rev-vdW-DF2//r2SCAN+rVV10 predicts that the reaction H2 → H* + H* (on the surface's metal atoms) on (110) face of tungsten with a half monolayer of atomic oxygen adsorbed in threefold hollow positions (2×1 periodicity) (1.13 nm² cell) (remark: not checked against measurements) has a ΔE_rxn (separated reactants → adsorbed products) of -0.89 eV. r2SCAN with HSE06 band edges gives interstitial B in diamond (carbon) (in the growth that favours it most, with chemical potentials relative to the elements of -0.19 eV for B) (remark: a lower state may be missing; an unsure finite-size correction; not checked against measurements) a defect formation energy at the valence band maximum (q = +2) of 10.26 eV. PBEsol (partly with r2SCAN force constants) + T-matrix and Boltzmann transport predicts that Ta on Al's site in wurtzite AlN (space group P63mc) (charge +2, no free-carrier scattering, 1e20 defects/cm³, averaged over directions) (remark: the same calculation in r2SCAN missed its lab check on dopants that give free carriers; the defect's scattering is probably a little low) has a phonon thermal conductivity kph at 300 K for a Casimir length of 20 nm of 26.2 W/m-K, a phonon thermal conductivity kph at 300 K for a Casimir length of 100 nm of 49.4 W/m-K and a phonon thermal conductivity kph at 300 K for a Casimir length of 1000 nm of 69.0 W/m-K. HSE06 ΔSCF on r2SCAN+rVV10 geometries gives a surface O atom (bonded to H and Hf, and to Hf of the adsorbate; 0.1 Å above the adsorbate-free surface's top heavy atom) beside the adsorbed product of the step O-HfCl3* + H2O → O-HfCl2(OH)* + HCl (earlier: HfCl4 binds at O-H and loses Cl as HCl) on hydroxylated (-111) surface of monoclinic HfO2 with 2.3 terminal and 2.3 bridging OH groups per nm² (coverage 0.76 per nm²) (remark: its lab check passed, but had no case like this; the product may have lower forms) an O 1s core ionization energy (relative to the vacuum level of the surface with no adsorbate, calibrated using one experimental peak) of 537.23 eV and a ΔEB(O 1s) relative to the substrate line of 2.03 eV. RPBE on rescaled r2SCAN geometries predicts that interstitial F in tungsten mononitride (WN) (space group #221) (F takes a site of N and pushes that atom out, under 1 bar of F2, if no compound forms) (remark: not checked against measurements; the lowest interstitial has a host atom off its site, which may take a high barrier to reach; in the undisturbed crystal it would dissolve less, bind to vacancies much more strongly and perhaps move faster) has a log10 of the fluorine solubility (atoms per host atom) at 800 °C of -2.5. ωB97M-V/SMD//B3LYP-D4 predicts that the first TS in the Si-N bond-breaking reaction of OH⁻(aq) with the SiCN model cluster Si(CH3)2(NH2)-NHSiH3 (3 further explicit waters, etchant at 1 mol/L, associative path; at this point: Si-O forms) has a Si–N(leaving group) Wiberg bond index of 0.76, an IAO charge on the central Si atom of 1.56 e, an IAO partial charge of the leaving nitrogen atom of -1.16 e and a Wiberg bond order (WBO) of the forming silicon–oxygen bond of 0.24. LDA gives wurtzite GaN containing 33.3 at.% scandium relative to total cations ((0001) film at +3% biaxial strain, one quasi-random Ga32Sc16N48 cell, single domain) (remark: not checked against measurements) an elastic stiffness coefficient c11 (Voigt notation) of 265 GPa, an elastic stiffness coefficient c12 (Voigt notation) of 127 GPa, an elastic stiffness coefficient c13 (Voigt notation) of 118 GPa, an elastic stiffness coefficient c33 (Voigt notation) of 168 GPa and an elastic stiffness coefficient c44 (Voigt notation) of 91 GPa. r2SCAN+rVV10 predicts that the reaction pyrrole → C4H4N* + H* (by C-H scission, with the H going to the surface's N) on TiN (100), bare (1.16 nm² cell) (remark: not checked against measurements; its electronic state is in doubt) has a ΔE_rxn (separated reactants → adsorbed products) of 0.30 eV. r2SCAN on r2SCAN+rVV10 geometries gives the reaction Si-CH3 + HCl → Si-Cl + CH4 of one molecule with one Si-CH3 bond in organosilicate glass (SiCOH) in porous form (methyl:Si = 2:3, cell formula Si27C18O45H54) (at one 1.84 Å bond picked for a low transition state, with the attacked Si bonded to O at 1.62, O at 1.62, O at 1.63 and C at 1.84 Å, and the leaving C to 3 H and 1 Si at angles of 111°, 111° and 112° to the bond) (remark: not checked against measurements; the glass is a bond-switching model) a pre-reaction complex (PRC) formation energy from the free gas molecule and the empty glass host of -0.24 eV. ωB97X-D3(BJ) predicts that gaseous Bi(NH2)2 (name: diamidobismuth) has a distance between the central Bi atom and a coordinating N atom of 2.123 angstrom and a N-Bi-N bond angle of 88 deg. RPBE//rev-vdW-DF2 predicts that the decomposition of surface-bound CH3CH2OH to surface-bound CH3CHOH and hydrogen adatom on Cu(111) (remark: the reactant is unbound in this method, so this means little) has an activation energy from the adsorbed reactant of 1.42 eV. scalar-relativistic CCSD(T) predicts that an isolated pair of neutral C and Fe atoms (lowest electronic state found, relative to the separate atoms) (remark: not checked against measurements) has a V(r = 0.8 Å) of 50.22 eV, a V(r = 0.9 Å) of 26.53 eV, a V(r = 1 Å) of 13.24 eV, a V(r = 1.1 Å) of 5.614 eV, a V(r = 1.2 Å) of 1.204 eV and a V(r = 1.3 Å) of -1.394 eV. r2SCAN+rVV10 gives SiBr4 on 1 ML fcc-site H preadsorbed on Ru(0001) (coverage 0.99 per nm², intact) a deformation energy of the surface of 0.00 eV, an adsorbate strain energy (distortion/interaction analysis) of 0.00 eV, an E_int between the deformed adsorbate and surface of -0.53 eV, a ΔEc,nl on adsorption (nonlocal dispersion term) of -0.43 eV, a zero-point vibrational energy difference upon adsorption of 0.01 eV and a largest harmonic wavenumber of the adsorbed species of 491 1/cm. RPBE predicts that Ni at the coincidence interface of Cu(111) with β-Si3N4(0001) (one solute atom per 0.50 nm², matched at 9:1 surface cells, rotated by 0°, Si3N4 strained by -0.3% and -0.3%) (remark: the same calculation in r2SCAN missed its lab check; an idealized interface, with no sites tried inside the Si3N4; the conductor would break within itself first; the fracture surfaces are metastable) has a Rice-Wang change in work of separation per solute atom, solute on the Cu fracture surface (negative if embrittling) of 0.21 eV. r2SCAN ΔSCF on r2SCAN+rVV10 geometries gives an N atom (bonded to 2 C and Zr; accepting an H bond from O; one of 4 alike) of intact adsorbed Zr(NEtMe)4 on hydroxylated α-Al2O3(0001) surface with 15.3 bridging OH groups per nm² (coverage 0.73 per nm²) (remark: not checked against measurements) a N 1s binding energy shift relative to N bonded to 2 C and Zr in gas-phase TEMAZ of -0.80 eV, an initial-state part of the N 1s shift (relative to N bonded to 2 C and Zr in gaseous Zr(NEtMe)4) of -0.08 eV and a final-state (screening) part of the N 1s shift (relative to N bonded to 2 C and Zr in gaseous Zr(NEtMe)4) of -0.72 eV. PBE0-D3(BJ)//ωB97X-D3(BJ) gives the gas-phase dissociative electron attachment e⁻ + Ta(NMe2)3 → Ta(NMe2)2⁻ + NMe2 (remark: not checked against measurements) a 0 K thermochemical limit for the reaction of 3.52 eV. r²SCAN gives Al-terminated CsCl-type NiAl(100) under a thin melt-quenched Ta layer (layer of 26 atoms per nm², mean of 2 samples, 131 Å² surface cell) (remark: not checked against measurements; a learned potential made the layer; so thin a layer can crystallize, which makes the result depend on the cell) a k∥-conserving fraction of electron reflection of 0.48 and a proportion of electrons scattered into another band on reflection of 0.18. B2GP-PLYP-D3(BJ)//ωB97X-D3(BJ) predicts that the gas-phase dissociative electron attachment e⁻ + NbO(OH)2 → Nb(OH)2 + O⁻ (remark: not checked against measurements) has a 0 K thermochemical limit for the reaction of 6.04 eV. r2SCAN+rVV10 predicts that t-phase Hf0.5Zr0.5O2 (P42/nmc) with 9.38% Co (cation-site basis) and 4.69% compensating O vacancies (O-site basis) (stress-free, one quasi-random Zr15Hf14Co3O61 cell) (remark: the tetragonal cell is distorted, and is tetragonal only on average) has a ρ of 7.896 g/cm^3 and an effective polar-mode frequency of 248 1/cm. ωB97M-V/SMD//B3LYP-D4 with no outer waters and a literature proton hydration energy predicts that the reaction C2H4N3⁺(aq) ⇌ C2H3N3(aq) + H⁺(aq) (ligand, in any protonation state: 1,2,4-triazole) (remark: this method missed its lab check; the method's mean absolute error on like measurements is 3.0 log units) has an acid dissociation constant (pKa) at 25 °C of -1.4 and a ΔrG° at 25 °C of -8.0 kJ mol⁻¹. PBEsol + dilute-defect thermodynamics gives interstitial Al in RhAl (space group Pm-3m) (remark: not checked against measurements; a host atom left its site as it relaxed; may not be converged with the cell's size) an effective energy of formation of the defect at low temperature, stoichiometric crystal of 8.06 eV. B2GP-PLYP-D3(BJ)//ωB97X-D3(BJ) predicts that the gas-phase dissociative ionization e⁻ + VO2(OH) → VO(OH) + O⁺ + 2 e⁻ (remark: not checked against measurements) has a 0 K thermochemical limit for the reaction of 19.97 eV. optB88-vdW//rev-vdW-DF2 gives *Mo(CH2CHCHCH) → *Mo + *CH2CHCHCH on Mo(110) (remark: the same calculation in rev-vdW-DF2 missed its lab check) an activation energy from the adsorbed reactant of 0.54 eV. B3LYP-D4/C-PCM predicts that the first intermediate in the aqueous oxidation of the Ga-P bond of Ga(OH)2(H2O)-PH2 (a cluster model of GaP) by Br2 (3 further explicit waters, etchant at 1 mol/L, multistep oxidation; at this point: with the bond whole and no new group other than water on the metal after the oxidant has split) has a length of the Ga–P bond to the leaving group of 2.470 angstrom.